First-principles data

r²SCAN+U gives VO(AsO4) (vanadyl arsenate) (P1) (element: Li) an average lithium insertion voltage of 3.82 V and a Li insertion capacity of 64 mAh/g.
r²SCAN+U gives SrMn(PO4)2 (C2/m) (element: Li) an average lithium insertion voltage of 3.55 V and a Li insertion capacity of 155 mAh/g.
r²SCAN+U gives MnF4 (manganese(IV) fluoride) (Pna21) (element: Li) an average lithium insertion voltage of 5.50 V and a Li insertion capacity of 194 mAh/g.
r²SCAN+U predicts that CoMnF8 (P-1) (element: Li) has an average lithium insertion voltage of 6.99 V and a Li insertion capacity of 98 mAh/g.
DFT (r2SCAN) gives CuSO4 (cupric sulfate) (Cmcm) (element: Li) an average lithium insertion voltage of 3.05 V and a Li insertion capacity of 82 mAh/g.
r²SCAN+U gives Ni5O8 (R-3m) (element: Li) an average lithium insertion voltage of 4.00 V and a Li insertion capacity of 63 mAh/g.
r²SCAN+U predicts that AgMoF6 (P-1) (element: Li) has an average lithium insertion voltage of 3.95 V and a Li insertion capacity of 83 mAh/g.
r²SCAN+U predicts that CaFeF6 (P-1) (element: Li) has an average lithium insertion voltage of 6.31 V and a Li insertion capacity of 124 mAh/g.
r²SCAN+U gives YCrVO7 (P1) (element: Li) an average lithium insertion voltage of 3.31 V and a Li insertion capacity of 86 mAh/g.
r²SCAN+U gives MnO2 (C2/m) (element: Li) an average lithium insertion voltage of 3.23 V and a Li insertion capacity of 120 mAh/g.
r²SCAN+U gives NiGaF6 (R-3) (element: Li) an average lithium insertion voltage of 6.06 V and a Li insertion capacity of 107 mAh/g.
r²SCAN+U predicts that ScCrVO7 (P1) (element: Li) has an average lithium insertion voltage of 3.53 V and a Li insertion capacity of 100 mAh/g.
r²SCAN+U predicts that MnV2O7 (C2) (element: Li) has an average lithium insertion voltage of 4.14 V and a Li insertion capacity of 97 mAh/g.
r²SCAN+rVV10 gives V2O5 (C2/m) (element: Li) an average lithium insertion voltage of 3.80 V and a Li insertion capacity of 72 mAh/g.
r²SCAN+U predicts that CuMnF6 (P-1) (element: Li) has an average lithium insertion voltage of 4.68 V and a Li insertion capacity of 112 mAh/g.
DFT (r2SCAN) gives FeF4 (iron(IV) fluoride) (P21/c) (element: Li) an average lithium insertion voltage of 5.86 V and a Li insertion capacity of 193 mAh/g.